DFT results

We ran r²SCAN+rVV10//rev-vdW-DF2 on the reaction MoH2Cp2* → MoH2(cyclo[CCHCHCHCH])(Cp)* + H* on Mo(110) precovered with 4.6 H per nm² (1.75 nm² cell) (remark: the same calculation in rev-vdW-DF2 missed its lab check on clean surfaces' barriers; the clean surface's value is doubtful) and found that its difference in gas-referenced transition-state energy between the covered and clean surfaces (covered − clean) is 0.08 eV.

We ran RPBE//rev-vdW-DF2 on the reaction N2H4* → 2 NH2* on Ru(0001) precovered with 1.9 (EtCp) per nm² (periodic surface cell of 1.59 square nanometres) (remark: the clean surface's cell may differ in width) and found that its difference in gas-referenced transition-state energy between the covered and clean surfaces (covered − clean) is 0.93 eV.

When the reaction Rh(acac)3* → Rh(CH3C(O)CHC(CH2)O)(acac)2* + H* on Rh(111) precovered with 23.5 B per nm² (1.57 nm² cell, acac: acetylacetonate) is calculated with rev-vdW-DF2 (remark: this method missed its lab check on clean surfaces' barriers; the layer has a lower arrangement that the search missed; the surface itself rearranges; the search may have missed a lower arrangement of the layer; the clean surface's cell may differ in width), the difference in gas-referenced transition-state energy between the covered and clean surfaces (covered − clean) is 1.39 eV.

When N2H4* → NH2NH* + H* on Ir(111) at a MeCp precoverage of 1.9 nm⁻² (periodic surface cell of 1.61 square nanometres) is calculated with RPBE//rev-vdW-DF2 (remark: the clean surface's cell may differ in width), the difference in gas-referenced transition-state energy between the covered and clean surfaces (covered − clean) is 0.55 eV.